First-principles data

Task: estimate the r2SCAN+U+rVV10 result for Br3 Tl1 V1 (P6_3/mmc).
Answer: net moment 0.0 μB/atom

Task: estimate the DFT (r2SCAN) result for B2 Ba1 O5 Pd1 (C2).
Answer: net moment 0.0 μB/atom

Q: What does DFT (r2SCAN) give for Ba1 Ce1 N2 (P6_3/mmc)?
A: The energy of formation is -1.3 eV/atom.

Q: What does hybrid DFT (HSE06) give for Co1 F6 Fe1 (R-3)?
A: The largest atomic moment is 4.09 μB and the magnetisation is 0.11 T.

Task: estimate the DFT (r2SCAN) result for LiNbO3-type MgTiO3.
Answer: shear modulus 90 GPa and Young's modulus 230 GPa

Task: estimate the r2SCAN+rVV10 result for Cs3 O4 Sb1 (I-42m).
Answer: volume 26 Å³/atom

Q: What does hybrid DFT (HSE06) give for Ag1 In2 Li1 Te4 (Pc)?
A: The calculated band gap is 1.7 eV.

Q: What does DFT (r2SCAN) give for B3 Be1 Cr2 (P6_3/mmc)?
A: The bulk modulus is 258 GPa.